Calculated properties

When tetragonal YFe4Sn6 (I-42m) is calculated with MACE-MPA-0 (machine-learned potential), the minimum optical phonon frequency ω_min at the Γ point (imaginary modes negative) is 44.03 cm⁻¹.
When As_Ge (next to 1 Ge, 3 Rh and 5 Y) in triclinic Y3RhGe3 (P-1) (1 of 12 replaced) is calculated with DFT-HSE06 (remark: doubtful: it includes the strain energy of another functional's geometry), the substitution energy is -0.53 eV.